Task: estimate the RPA@r²SCAN result for Nb2RuAl3 (P6_3/mmc).
Answer: formation energy per atom -0.48 eV atom⁻¹

Q: What does DFT-HSE06 give for Zr2B (C2/m)?
A: The formation energy per atom is -0.51 eV atom⁻¹.